Calculated properties

G₀W₀@r2SCAN gives tetragonal Zr3GeO8 (I-42m) a complexity factor of the holes by G0W0 of 1.6, a hole mass by G0W0, in the lightest direction of 2.57 mₑ, a hole mass by G0W0, in the heaviest direction of 2.73 mₑ, an assured complexity factor of the holes by G0W0 of 1.6 and an assured density-of-states mass of the holes by G0W0 of 3.63 mₑ.